Simulation summary

compound	symmetry	case	method	change in harmonic vibrational wavenumber when oxygen-18 replaces both oxygen-16 atoms of the defect [cm⁻¹]
zinc blende gallium phosphide	F-43m, #216	defect pair of O substituting for P and O substituting for P, charge +2, C2v symmetry, local vibrational mode: the 2nd highest of 6 found about its light atoms, shared by the defect's O and O	r²SCAN	-16.3